First-principles data

AlxGa1−xSb (x = 0.6875)/InxAl1−xSb (x = 0.125) heterojunction (substrate: InAs(001)) | HSE06+SOC | CBO (In0.125Al0.875Sb − Al0.6875Ga0.3125Sb) -0.023 eV | VBO (Al0.6875Ga0.3125Sb − In0.125Al0.875Sb) 0.040 eV | calculated band gap E_g of Al0.6875Ga0.3125Sb 1.298 eV | calculated band gap E_g of In0.125Al0.875Sb 1.315 eV
In0.3125Al0.6875As0.9375P0.0625/InP heterojunction (substrate: InP(001)) | HSE06+SOC | CBO (InP − In0.3125Al0.6875As0.9375P0.0625) -0.505 eV | VBO (In0.3125Al0.6875As0.9375P0.0625 − InP) 0.158 eV | calculated band gap E_g of In0.3125Al0.6875As0.9375P0.0625 1.731 eV | calculated band gap E_g of InP 1.384 eV